First-principles data

orthorhombic KRbSr₂Cl₆ (space group Cmmm) was studied in LDA (remark: doubtful: it includes the strain energy of another functional's geometry), where its ΔH_mix relative to RbSrCl₃ (P4/mbm) and KSrCl₃ (P4/mbm) equals 0.444 meV per atom.